Calculated properties

Within r2SCAN, Sn segregating to the (21-31) twin boundary of hexagonal close-packed Ru (solute on the Ru site 1.6 Å away from the interface plane, boundary area of 0.93 nm² per solute atom) (remark: this method missed its lab check) is found to have a segregation energy from a substitutional site in bulk Ru (negative if bound) of -0.78 eV.

Li on Al's site in wurtzite AlN [P63mc] (net spin 2 μB at charge 0 and 1 μB at charge -1) was studied in DD-r2SCAN, where its mass-weighted displacement ΔQ between the charge states (0/-1) equals 1.27 amu^½ Å and its largest displacement of an atom between the charge states (0/-1) equals 0.14 Å.

Within r2SCAN, Zn2SnO4 (P4122) with Ta on 6.25% of the Sn sites (7.7×10²⁰ cm⁻³) (periodic array of neutral dopants, at the undoped r2SCAN lattice, no spin-orbit coupling) (remark: not checked against measurements) is found to have a Fermi level above the conduction band edge (undoped host with as many electrons in jellium) of 0.969 eV.

An In atom (neighbours O at 2.12, 2.15, 2.21, 2.34, 2.48 and 2.61 Å; H at 1.87 Å; nearest metal In at 3.28 Å; 1.87 Å from the defect) at an O vacancy holding two H (charge 0; as two H on metals; the missing O was bonded to 3 In and 1 Ga; nearest metals In at 2.1 Å, Ga at 2.2 Å, In at 2.3 Å, In at 2.4 Å and In at 3.3 Å) in amorphous In-Ga mixed oxide with a molar In-to-Ga ratio of 3:1 was studied in HSE06 on r2SCAN geometries (remark: such values missed their lab check, which had only other elements; a learned potential made the glass), where its quadrupole coupling C_Q of ¹¹⁵In equals -236 MHz and its field-gradient asymmetry η equals 0.40.